## CaY2Au3 [P4/mmm]
rev-vdW-DF2 results
density of states within about 0.2 eV of the Fermi level: 0.675 states/eV per atom

## ZnSc2Hf [P4/mmm]
rVV10 results
density of states within about 0.2 eV of the Fermi level: 1.092 states/eV per atom
mean Fermi velocity: 2.135 10⁵ m/s

## CuInSb [P2_1/m, no. 11]
vdW-DF3-opt2 results
density of states within about 0.2 eV of the Fermi level: 0.408 states/eV per atom

## Sn3CdO4 [Amm2], on the lattice of Sn3ZnO4
r²SCAN+rVV10 results
density of states within about 0.2 eV of the Fermi level: 0.033 states/eV per atom

## InGa2AlSb4 [C2/m, no. 12]
OFR2 results
density of states within about 0.2 eV of the Fermi level: 0.507 states/eV per atom

## SrAg2Cu [R3m, no. 160]
DFT-PBEsol results
density of states within about 0.2 eV of the Fermi level: 0.390 states/eV per atom
mean Fermi velocity: 7.414 10⁵ m/s
shear modulus (Hill average): 20.07 GPa
Young's modulus (Hill average): 53.09 GPa
elastic constant C11: 102.6 GPa
elastic constant C12: 51.84 GPa

## ZrNbAs [I4/mmm], +1.6% biaxial strain in the (001) plane, other dimensions held
DFT-HSE06 results
density of states within about 0.2 eV of the Fermi level: 0.454 states/eV per atom
energy relative to the unstrained cell: 11.14 meV/atom
mean in-plane stress, positive in tension: 5.735 GPa

## Ru2Rh [C2/c, no. 15]
DFT (LDA) results
density of states within about 0.2 eV of the Fermi level: 0.880 states/eV per atom

## Sr3ZnO [Pm-3m, no. 221]
r²SCAN-L results
density of states within about 0.2 eV of the Fermi level: 0.896 states/eV per atom

## Pt6AuSb [Fm-3m, no. 225]
DFT-PBEsol results
density of states within about 0.2 eV of the Fermi level: 0.850 states/eV per atom

## Mg4RhPd [P4/mmm]
DFT-HSE06 results
density of states within about 0.2 eV of the Fermi level: 0.282 states/eV per atom

## BaCa2Ag [P4/mmm, no. 123]
DFT-PBEsol results
density of states within about 0.2 eV of the Fermi level: 1.095 states/eV per atom
mean Fermi velocity: 2.824 10⁵ m/s
shear modulus (Hill average): 11.03 GPa
Young's modulus (Hill average): 27.86 GPa
elastic constant C11: 43.60 GPa
elastic constant C12: 5.79 GPa